Calculated properties

crystal  symmetry  system  method  result  experiment
Fe7Ge  P4/mmm, tetragonal  double counting: fixed, bands: r2scan, kelvin: 600  r2SCAN+DMFT at 600 K with a fixed double counting, paramagnetic  PM-state E_gap (DMFT) 0.0 eV; largest long-lived local moment along one axis in paramagnetic DMFT 2.10 μ_B; largest single-axis instantaneous local moment from dynamical mean-field theory 2.50 μ_B  -
Ti4ZnGa5  P4/m, tetragonal  double counting: fixed, bands: r2scan, kelvin: 600  r2SCAN+DMFT at 600 K with a fixed double counting, paramagnetic  PM-state E_gap (DMFT) 0.0 eV; mass renormalisation factor within DMFT 1.19; γ per formula unit (DMFT) 12.0 mJ/(mol K²); DMFT persistent local moment 0.14 μ_B; instantaneous on-site magnetic moment m_inst (DMFT) 1.599 μ_B  -
L10 MnPd  P4/mmm  -  r2SCAN+DMFT at 600 K with a fixed double counting, paramagnetic  PM-state E_gap (DMFT) 0.0 eV; largest single-axis instantaneous local moment from dynamical mean-field theory 3.99 μ_B; DMFT persistent local moment 3.90 μ_B  -
Ti4Ni2As3  Amm2, orthorhombic  -  PBEsol+DMFT at 600 K with a fixed double counting, paramagnetic  PM-state E_gap (DMFT) 0.0 eV; mass renormalisation factor within DMFT 1.25; γ per formula unit (DMFT) 16.8 mJ/(mol K²); instantaneous on-site magnetic moment m_inst (DMFT) 1.648 μ_B; DMFT persistent local moment 0.16 μ_B  -
VFeCo4Ga2  R-3m, rhombohedral  -  r2SCAN+DMFT at 600 K with a fixed double counting, paramagnetic  PM-state E_gap (DMFT) 0.0 eV; instantaneous on-site magnetic moment m_inst (DMFT) 2.789 μ_B; DMFT persistent local moment 2.59 μ_B  -
TiFeAs  P-62m, hexagonal  -  r2SCAN+DMFT at 600 K with a fixed double counting, paramagnetic  PM-state E_gap (DMFT) 0.0 eV; largest single-axis instantaneous local moment from dynamical mean-field theory 1.96 μ_B; largest long-lived local moment along one axis in paramagnetic DMFT 1.12 μ_B  -
Mn6FeZnN2  P4/mmm, tetragonal  double counting: fixed, kelvin: 600  r2SCAN+DMFT at 600 K with a fixed double counting, paramagnetic  PM-state E_gap (DMFT) 0.0 eV; largest long-lived local moment along one axis in paramagnetic DMFT 2.77 μ_B; largest single-axis instantaneous local moment from dynamical mean-field theory 3.16 μ_B  -
Mn2SiB2  Cmmm, orthorhombic  double counting: following, bands: pbesol, kelvin: 600  PBEsol+DMFT at 600 K, paramagnetic  PM-state E_gap (DMFT) 0.0 eV; mass renormalisation factor within DMFT 2.65; γ per formula unit (DMFT) 46.7 mJ/(mol K²); largest long-lived local moment along one axis in paramagnetic DMFT 0.96 μ_B; largest single-axis instantaneous local moment from dynamical mean-field theory 2.10 μ_B  -
Ti3Mn2Hg  P4/mmm, tetragonal  -  PBEsol+DMFT at 600 K with a fixed double counting, paramagnetic  PM-state E_gap (DMFT) 0.0 eV; mass renormalisation factor within DMFT 1.48; γ per formula unit (DMFT) 28.3 mJ/(mol K²); largest single-axis instantaneous local moment from dynamical mean-field theory 2.11 μ_B; DMFT persistent local moment 0.67 μ_B  -
CuRuO4  Cmmm  double counting: following, bands: r2scan, kelvin: 600  r2SCAN+DMFT at 600 K, paramagnetic  PM-state E_gap (DMFT) 0.0 eV; mass renormalisation factor within DMFT 1.33; γ per formula unit (DMFT) 6.1 mJ/(mol K²); largest long-lived local moment along one axis in paramagnetic DMFT 0.17 μ_B; largest single-axis instantaneous local moment from dynamical mean-field theory 1.62 μ_B  -
CeNiBC  P4/nmm, tetragonal  -  r2SCAN+DMFT at 600 K with a fixed double counting and no 4f levels on trivalent Ce, paramagnetic  PM-state E_gap (DMFT) 0.0 eV; instantaneous on-site magnetic moment m_inst (DMFT) 1.006 μ_B; mass renormalisation factor within DMFT 1.18; DMFT persistent local moment 0.05 μ_B; γ per formula unit (DMFT) 2.9 mJ/(mol K²)  -
NiNb3S6  P6322  -  r2SCAN+DMFT at 600 K with a fixed double counting, paramagnetic  PM-state E_gap (DMFT) 0.0 eV; largest single-axis instantaneous local moment from dynamical mean-field theory 1.67 μ_B; largest long-lived local moment along one axis in paramagnetic DMFT 0.57 μ_B  band gap 0 eV (metallic, no gap)
GdMgPd  P-62m, hexagonal  -  PBEsol+DMFT at 600 K with a fixed double counting, paramagnetic  PM-state E_gap (DMFT) 0.0 eV; mass renormalisation factor within DMFT 1.00; γ per formula unit (DMFT) 5.0 mJ/(mol K²); instantaneous on-site magnetic moment m_inst (DMFT) 0.691 μ_B; DMFT persistent local moment 0.02 μ_B  -
Co8GeSi2  Immm  j: 0.3, double counting: fixed, bands: pbesol, kelvin: 600  PBEsol+DMFT at 600 K with J = 0.3 eV and a fixed double counting, paramagnetic  PM-state E_gap (DMFT) 0.0 eV; mass renormalisation factor within DMFT 1.74; γ per formula unit (DMFT) 132.4 mJ/(mol K²); largest long-lived local moment along one axis in paramagnetic DMFT 0.68 μ_B; largest single-axis instantaneous local moment from dynamical mean-field theory 1.42 μ_B  -
Fe7Ni5  Cmmm, orthorhombic  -  r2SCAN+DMFT at 600 K with a fixed double counting, paramagnetic  PM-state E_gap (DMFT) 0.0 eV; largest single-axis instantaneous local moment from dynamical mean-field theory 2.49 μ_B; largest long-lived local moment along one axis in paramagnetic DMFT 2.06 μ_B  -
Co2ZnSi  P4/mmm  -  PBEsol+DMFT at 600 K with a fixed double counting, paramagnetic  PM-state E_gap (DMFT) 0.0 eV; mass renormalisation factor within DMFT 1.49; γ per formula unit (DMFT) 8.6 mJ/(mol K²); largest single-axis instantaneous local moment from dynamical mean-field theory 1.32 μ_B; largest long-lived local moment along one axis in paramagnetic DMFT 0.18 μ_B  -